Computed values

surface-bound HCl on silicon-terminated TaSi2(10-12) was studied in detailed balance with unit sticking on r²SCAN+rVV10//rev-vdW-DF2 (remark: the same calculation in rev-vdW-DF2 missed its lab check on binding energies), where its log10 of the desorption rate constant in s⁻¹ (200 °C) equals 11.8, its log10 of the desorption rate constant in s⁻¹ (300 °C) equals 12.1 and its log10 of the desorption rate constant in s⁻¹ (400 °C) equals 12.3.

Within optB88-vdW//rev-vdW-DF2, chd adsorbed on Cu(111) (chd: 1,3-cyclohexadiene) (remark: the same calculation in rev-vdW-DF2 missed its lab check) is found to have an adsorption energy (negative if bound) of -0.75 eV and a formation energy (against CH4(g) and H2(g)) of 5.75 eV.